{"formula": "SbAsSSe2", "sg": "Cm", "xc": "LDA (VWN)", "remark": "doubtful: it includes the strain energy of another functional's geometry", "energy of mixing from Sb2SSe2 and As2SSe2 in the R-3m structure [meV/atom]": 17.85}